Crystal, Symmetry, Case, Theory, Remark, Result
In-Ga-O in the amorphous phase (In:Ga at. ratio 1:5), -, "108 O atoms, defect-free, quenched sample 3", r²SCAN, not checked against measurements; a learned potential made the glass, standard deviation over atoms of the initial-state O 1s shift 0.37 eV; lowest initial-state O 1s binding-energy shift (relative to their mean) -1.08 eV; highest initial-state O 1s binding-energy shift (relative to their mean) 0.94 eV
monoclinic HfO2, P21/c, "C on O's site next to Nb on Hf's site, charge 0, spin 1/2, on the O site with 4 Hf at a mean 2.20 Å, about C1 symmetry, nucleus: O with 3 Hf at 2.04 to 2.15 Å, 2.9 Å from the atom with the most spin", HSE06, this charge is never the stable one, principal ¹⁷O hyperfine value (smallest in size) -4.17 MHz; principal ¹⁷O hyperfine value (middle in size) -4.29 MHz; principal ¹⁷O hyperfine value (largest in size) -16.3 MHz; core-polarization part of the isotropic ¹⁷O hyperfine coupling 3.12 MHz
CuAu-I ordered In0.5Ga0.5As, -, "beryllium substituting for gallium paired with silicon substituting for indium, an ordered alloy, in its lowest form at each charge", DD-r²SCAN, not checked against measurements, lowest principal value of the elastic dipole (positive if it expands the crystal) (charge 0) -12.4 eV; middle principal value of the elastic dipole (positive if it expands the crystal) (charge 0) -11.0 eV; highest principal value of the elastic dipole (positive if it expands the crystal) (charge 0) -10.9 eV
Ga-Zn-O in the amorphous phase (Ga:Zn at. ratio 2:1), -, "O atom (bonded to 1 Ga and 2 Zn; 3.33 Å from the defect) at an O vacancy (charge 0; the missing O was bonded to 2 Ga and 1 Zn; nearest metals Ga at 1.4 Å, Ga at 1.7 Å, Zn at 2.1 Å, Ga at 3.5 Å and Ga at 3.8 Å)", LAK on r²SCAN geometries, such values missed their lab check; a learned potential made the glass, quadrupole coupling C_Q of ¹⁷O 5.19 MHz
Co diffusion along the Σ27 (115)[1-10] symmetric tilt grain boundary in fcc Cu, -, -, r²SCAN, this method missed its lab check, migration barrier of the pair of substitutional Co and a vacancy on Cu sites (along [1-10]) 0.59 eV; migration barrier of the pair of substitutional Co and a vacancy on Cu sites (along [55-2]) 0.81 eV; migration barrier of the Co interstitial or interstitialcy (along [1-10]) 0.45 eV
"α-cristobalite SiO2(101) with 4.9 single silanols per nm², then modified (added HCl: 1.2 per nm²)", -, "recoil ejection of H2O from the surface, kick along the outward normal to the group H2O as a whole, which has 1 O-Si bond to the surface and whose O lies 1.40 Å below the highest atom, 1.63 nm² cell at 0 K, one trajectory after a recoil of 7.274 eV", r²SCAN molecular dynamics, "may be off, as the trajectory didn't conserve energy well", kinetic energy of the H2O along the normal (at 98.76 fs) 0.47 eV; kinetic energy of the H2O along the normal (at 121.21 fs) 0.44 eV
reaction [Ir(H2O)6]³⁺ + C5H7O2⁻ ⇌ [Ir(C5H7O2)(H2O)4]²⁺ + 2 H2O in aqueous solution, -, "ligand, in any protonation state: acetylacetonate", r²SCAN-D4/SMD//B3LYP-D4 with 12 explicit outer waters, the same calculation in ωB97M-V/SMD missed its lab check; the method's mean absolute error on like measurements is 2.9 log units, log10 of the binding constant at 25 °C 16.8
Si-Ge oxidation reaction of Si(GeH3)(OH)F-GeH3 (a molecular model of SiGe) with aqueous peroxyacetic acid, -, "3 further explicit waters, etchant at 1 mol/L, multistep oxidation", LC-ωPBE-D3(BJ)/SMD//B3LYP-D4, this method missed its lab check, "Gibbs energy of the reactant complex relative to the separated reactants (25 °C) 18.6 kJ/mol; Gibbs energy of the first transition state relative to the separated reactants (Si-O forms and H transfer, 25 °C) 48.0 kJ/mol; Gibbs energy of the intermediate relative to the separated reactants (adduct, 25 °C) 46.7 kJ/mol; Gibbs energy of the second transition state relative to the separated reactants (Ge-O forms, Si-Ge breaks and O-O breaks, 25 °C) 83.6 kJ/mol; Gibbs energy of the product complex relative to the separated reactants (25 °C) -456.9 kJ/mol"
In-Zn-O in the amorphous phase (In:Zn at. ratio 1:1), -, "Zn atom (bonded to 6 O; 3.74 Å from the defect) at an O vacancy with one H 2.3 Å away (charge -1; as H on metal; the missing O was bonded to 1 In and 3 Zn; the metals nearest to the vacant site are In at 1.9 Å, Zn at 2.0 Å, Zn at 2.2 Å, Zn at 2.2 Å and In at 3.0 Å)", LAK on r²SCAN geometries, "such values missed their lab check; a learned potential made the glass; it may ionize in a larger cell; metals trap two of the electrons, and in HSE06 such forms are almost never as stable as charge +1", quadrupole coupling C_Q of ⁶⁷Zn 11.0 MHz
ligand elimination from Ti(CH3CH(CH3)O)4* to Ti(CH3CH(CH3)O)3* + CH3CH(CH3)O* on the Cl-covered (7.7 per nm²) Si-terminated (111) face of C54-TiSi2, -, 1.82 nm² cell, optB88-vdW//rev-vdW-DF2, "the same calculation in rev-vdW-DF2 missed its lab check on clean surfaces' barriers; the surface itself rearranges; an adsorbed state may be short-lived; the layer rearranges into a higher form than its reference, and a lower one may exist; may include a further rebuilding of the surface", activation barrier from the adsorbed reactant 0.82 eV
TiN, Fm-3m, "C trapped at a vacancy of Ti, C next to 1 N, host N displaced off the lattice sites", r²SCAN, "rough, from a coarse k-mesh", relaxation volume 4.1 Å³
tantalum replacing nickel at a Σ9 (221)/[1-10] symmetrical tilt grain boundary in NiAl with the CsCl structure, -, 1.35 solute atoms per nm², LAK + Landauer transport, the same calculation in r2SCAN missed its lab check on pure metals' clean boundaries; a lower structure may exist; may not be converged, specific resistance added to the clean boundary's 0.040 fΩ m²; specific resistance 1.22 fΩ m²; mean electron reflection probability 56.3 %; Landauer conductance per area 0.4623 ×10¹⁵ S/m²
gas-phase adduct of W(OH)Cl5 with H2O preceding protonolysis to W(OH)2Cl4 and HCl, -, singlet, PW6B95-D3(BJ)//ωB97X-D3(BJ), not checked against measurements, enthalpy at 298 K relative to the separated reactants -48.5 kJ/mol
transition state of the gas-phase protolysis Ir(cod)Cp + HCOOH → Ir(HCOO)(cod) + CpH, -, "singlet path; cod: 1,5-cyclooctadiene", ωB97X-D3(BJ), -, H-C distance (forming bond) 1.43 Å; H-C Mayer bond order (forming bond) 0.45
beryllium interstitial in amorphous Ta4N5, -, "relaxed from the largest voids, mean over sites", PBEsol on r²SCAN geometries, "the same calculation in r2SCAN missed its lab check; a learned potential made the glass; an estimate, as the glass settled further at some sites; single hops understate the barrier to diffusion", solution energy at the easiest hop's saddle (against bulk Be) 0.44 eV
Si–H bond-breaking reaction of the model silicon cluster Si(SiH3)3-H with OH⁻ in water, -, "no further explicit waters, etchant at 1 mol/L, associative path", ωB97M-V/SMD//B3LYP-D4, "this method missed its lab check; with so few waters the separated reactants lie too high, so the etchant seems too reactive", "Gibbs energy of the reactant complex relative to the separated reactants (25 °C) 16.8 kJ/mol; Gibbs energy of the intermediate relative to the separated reactants (adduct, 25 °C) -18.3 kJ/mol; Gibbs energy of the second transition state relative to the separated reactants (Si-H breaks and H transfer, 25 °C) 27.6 kJ/mol; Gibbs energy of the product complex relative to the separated reactants (25 °C) -71.2 kJ/mol"